Computed values

Ba6AlSb2 (P-62m)
functional: r2SCAN+rVV10
Sb 5p PDOS per atom integrated over occupied states: 4.9
mean energy of the filled antimony 5p states measured from the Fermi level: -2.39 eV

Pb3(IO3)2Cl4 (C2/c)
functional: DFT-r2SCAN
splitting of the top two valence bands: 0.00 eV

LiCePa2Se4 (P2/m)
functional: DFT-r2SCAN
Li–Se nearest-neighbor distance: 2.83 Å
Pa–Se nearest-neighbor distance: 2.91 Å
Ce–Se nearest-neighbor distance: 2.93 Å

LaSc2Ni9 (P63/mmc)
functional: DFT-r2SCAN
electric field gradient Vzz at La: 4.40 ×10²¹ V/m²
electric field gradient asymmetry η at the lanthanum nucleus: 0.00
La quadrupolar coupling magnitude: 21.9 MHz
highest La NQR frequency: 4.69 MHz
electric field gradient Vzz at Sc: 0.75 ×10²¹ V/m²
electric field gradient asymmetry η at the scandium nucleus: 0.00

Na2VOF5 (P1)
functional: DFT-r2SCAN
E above hull: 23 meV per atom
cohesion energy: 4.53 eV per atom
ρ: 2.47 g/cm^3

silver indium selenide (R-3m)
functional: DFT-r2SCAN
ε1 at 633 nm: 14
absorptive part ε2 of the complex permittivity for 633 nm light: 2.2

Ti5GaSb2 (I4/mcm), Sb-121 Moessbauer spectrometry
functional: DFT-r2SCAN
δIS (Sb, rel. to InSb): 2.28 mm/s
Mössbauer quadrupole coupling of antimony: -5.60 mm/s
electric field gradient Vzz at Sb: 12.8 ×10²¹ V/m²
electric field gradient asymmetry η at the antimony nucleus: 0.72

MnCr2F8 (I-42m)
functional: r2SCAN+U shifted to the HSE06 gap
long-wavelength limit of the optical refractive index n∞: 1.63
ε∞: 2.67
refractive index n (λ = 589 nm): 1.66
optical birefringence (λ → ∞): 0.012
Δn(589 nm): 0.014
V-number: 37

Nb3MnRh4 (Pmma)
functional: DFT-r2SCAN
formation energy per atom: -0.44 eV per atom

K2MnP2O7 (P21/c)
functional: r2SCAN+U
conduction-band effective mass: 0.52 m_0

C10H10N2 (P21)
functional: DFT-HSE06
computed energy gap: 3.80 eV

Na3DyBr6 (R3)
functional: r2SCAN+rVV10
valence-band hole effective mass within the ab plane: 6.2 m_0
hole eff. mass (c direction): 2.7 m_0